formula & symmetry & method & bulk modulus [GPa] \\
\hline
Sr$_{2}$Cu$_{2}$Al & Immm & MACE-MPA-0 (machine-learned potential) & 31 \\
SrCa$_{5}$Ga$_{4}$As$_{8}$ & C2 & DFT-PBEsol & 50 \\
Pd$_{2}$Te$_{2}$SeS & Pm & PET-OMat-S (machine-learned potential) & 53 \\
MgHf$_{2}$Sn & P4/mmm & DFT-r2SCAN & 99 \\
CaSn & Cmcm & DFT-PBEsol & 42 \\
GaAl$_{2}$BAs$_{4}$ & R3m & PET-OMat-S (machine-learned potential) & 72 \\
AgCuAsO$_{4}$ & I$\bar{4}$ & DFT-PBEsol & 66 \\
LiBeAs & P63mc & DFT-PBEsol & 74 \\
PdCu2In & P4/mmm & DFT-PBEsol & 148 \\
CaRhSn & P4/nmm & MACE-MPA-0 (machine-learned potential) & 43 \\
Y$_{3}$SbBi$_{2}$ & P$\bar{3}$m1 & DFT-PBEsol & 62 \\
PbCoCu$_{2}$O$_{4}$ & P4/mmm & DFT-PBEsol & 92 \\
LuAuSi & P6$_{3}$/mmc & DFT-PBEsol & 113 \\
Co5Pt & Cmmm & PET-OMat-S (machine-learned potential) & 154 \\
Be$_{4}$ZnSe$_{5}$ & R3m & PET-OMat-S (machine-learned potential) & 68 \\
Sc$_{2}$MnNiAu$_{8}$ & I4/mmm & DFT-PBEsol & 147 \\
ZnTaF$_{6}$ & P312 & MACE-MPA-0 (machine-learned potential) & 20 \\
ZrMoN$_{2}$ & P$\bar{6}$m2 & PET-OMAD-S (machine-learned potential) & 277 \\
LaAuGaAl$_{2}$ & Imm2 & DFT-PBEsol & 92 \\
N2Te3O & Cc & rVV10 & 26 \\
MgSc$_{2}$Pd$_{3}$ & P4/mmm & DFT-PBEsol & 114 \\
Ba$_{2}$LaZrO$_{6}$ & C2/m & DFT-HSE06 & 103 \\
Ca2Zn2SiGe & C2/m & DFT-PBEsol & 57 \\
GaAlTe3 & R32 & DFT-r2SCAN & 55 \\